sodium(110)/beryllium aluminate (101) by r²SCAN+rVV10 with HSE06 band edges → electron barrier 3.54 eV
Imm2 Cu2GeTe3(101) on P-3m1 HfSe2(0001) by r²SCAN+rVV10 with HSE06 band edges (remark: this method failed a lab check: a barrier's change between two metals on one substrate) → electron barrier 0.22 eV, hole barrier 0.78 eV
hexagonal tungsten disulfide (0001) contacted by monoclinic Co<sub>2</sub>Al<sub>9</sub>(101) by r²SCAN+rVV10 with HSE06 band edges (remark: this method failed a lab check: a barrier's change between two metals on one substrate) → electron barrier 0.47 eV, hole barrier 1.04 eV
amorphous Sc0.7Nb0.3O1.8 on GaN by r²SCAN with hybrid band edges (remark: a learned potential made the glass; this method failed a lab check: barrier for electrons) → electron barrier 1.217 eV
interface between nickel antimonide and zinc telluride (110) by r²SCAN with HSE06 band edges (remark: this method failed a lab check: a barrier's change between two contacts on one III–V crystal; this method failed a lab check: a barrier's change between two nitrides or other such compounds on Si or Ge) → electron barrier 1.11 eV, hole barrier 0.85 eV
P4/mmm FePt(100) on C2/m Lu2Si2O7(110) by r²SCAN+rVV10 with HSE06 band edges (remark: this method failed a lab check: a barrier's change between two metals on one substrate) → electron barrier 1.67 eV, hole barrier 5.06 eV
interface between hafnium monosilicide and silicon(001), with Mg segregation by r²SCAN with HSE06 band edges (remark: this method failed its lab check) → electron barrier 0.42 eV, hole barrier 0.70 eV
interface between TiPdGe and silicon(111) by r²SCAN with HSE06 band edges (remark: this method failed its lab check) → electron barrier 0.64 eV, hole barrier 0.48 eV
molybdenum(100)/ML molybdenum ditelluride contact by r²SCAN+rVV10 with HSE06 band edges (remark: the sheet didn't stay whole; this method failed a lab check: a barrier's change between two contacts, against spectra) → electron barrier 0.92 eV, hole barrier 0.456 eV
interface between nickel germanide and O-terminated diamond(001) by r²SCAN with HSE06 band edges (remark: this method failed its lab check) → electron barrier 3.29 eV, hole barrier 2.01 eV
La<sub>0.9</sub>Si<sub>0.1</sub>O<sub>1.55</sub> gate dielectric on silicon by r²SCAN with hybrid band edges (remark: a learned potential made the glass; this method failed its lab check) → electron barrier 1.986 eV, hole barrier 2.338 eV
Pm-3m YZn(110) on C2/c GdNbO4(010) by r²SCAN+rVV10 with HSE06 band edges (remark: this method failed a lab check: a barrier's change between two metals on one substrate; 4f levels left out) → electron barrier 0.56 eV, hole barrier 4.63 eV
interface between Zr<sub>3</sub>Au and CdZnTe<sub>2</sub>(001) by r²SCAN with HSE06 band edges (remark: this method failed its lab check) → electron barrier 0.43 eV, hole barrier 1.05 eV
interface between Sc<sub>3</sub>In and germanium(111) by r²SCAN with HSE06 band edges (remark: this method failed its lab check) → electron barrier 0.38 eV, hole barrier 0.27 eV
iridium(111)/layered boron nitride-structured boron nitride (0001) by r²SCAN+rVV10 with HSE06 band edges → electron barrier 3.81 eV
amorphous Si1O1.45N0.36 on monolayer MoS2 by r²SCAN with hybrid band edges (remark: a learned potential made the glass; this method failed its lab check) → electron barrier 2.884 eV, hole barrier 2.424 eV